First-principles data

Compound	Space group	Case	Method	Remark	Result
RuRhAl2	Pm	-	SevenNet-l3i5 (machine-learned potential)	-	energy of formation -0.94 eV/atom
Cr3CoS4Br4	-	atomically thin sheet, uniaxial ε = -1.2% along the shortest lattice translation	PBEsol	doubtful	work function 5.63 eV
MoS2	-	sheet, +1% uniaxial strain along a shortest lattice vector	PBE	without LO-TO splitting	top optical phonon 457 cm-1
alpha-SnCN2H5I3	Amm2	-1.5% axial strain in the [010] direction	PBEsol+D3(BJ)	-	hole mass (harmonic mean over directions) 0.102 m_e
VNbO4	Cmmm	-	revPBE	-	density of states at the Fermi level 0.509 states/eV per atom; spin polarisation near the Fermi level 82.04 %; largest spin moment on one atom 1.374 μB
TaSi2 (tantalum disilicide)	I4/mmm	-	r2SCAN	-	density of states within about 0.2 eV of the Fermi level 0.257 states/eV per atom; mean Fermi velocity 8.191 10⁵ m/s
HfSi2O6	C222	external pressure of 12 GPa	TPSS	-	computed band gap 5.09 eV
MgZn2S2Se	Imm2	-	PBEsol	-	computed band gap 1.98 eV
ordered WSe0.5Te1.5	P-6m2	-	LDA	-	lowest optical phonon at the zone centre (negative if imaginary) 16.54 cm⁻¹
BiSbSeTe2	Cm	+4.5% (001) biaxial strain, out-of-plane dimension fixed	PBE+D3(BJ)	-	energy relative to the unstrained cell 26.38 meV/atom; mean in-plane stress, positive in tension 2.660 GPa
SnSb2Te4	-	atomically thin sheet, εyy = +6%, other strain components zero, y in-plane and ⊥ shortest lattice vector	PBE0@PBE	-	ionization energy 5.37 eV
BaSrHgP2	P3m1	same cell size and shape as BaSrHgAs2	PBEsol	-	mean distance to the nearest neighbour 2.969 Å; mean distance from the P site to its first shell of neighbours 3.063 Å